DFT results

Calculations on the etch step (*O)3SiF + CF4(g) → (*O)2SiF2 + *OCF3 (CF4 breaking the Si-O back bond) on α-cristobalite SiO2(101) slab terminated by 4.9 single Si–OH groups per nm² of surface (1.63 nm² surface cell) with rev-vdW-DF2//r²SCAN+rVV10 (remark: r2SCAN+rVV10 missed its lab check on barriers) yield a reaction barrier measured from the adsorbed initial state of 3.23 eV, a TS energy relative to isolated reactants of 3.06 eV, an Ea (reverse) of 2.56 eV and an overall activation barrier ΔE‡ (largest uphill difference between any state and a subsequent one) of 3.23 eV. With HSE06-D3(BJ)//r²SCAN+rVV10, we obtain for the etch step (*Si)3SiH + H2O(g) + H2O(g) → (*Si)2SiH(OH) + *SiH + H2O(g) (H2O breaking the Si-Si back bond, with a second H2O as the proton's relay) on mono-H-terminated Si(111), one H per top-layer Si (1.15 nm² surface cell) (remark: r2SCAN+rVV10 missed its lab check on barriers) a reaction barrier with respect to the adsorbed reactant of 2.39 eV, a transition state energy with respect to the separated reactants of 1.93 eV and a backward barrier from the adsorbed product state of 2.07 eV.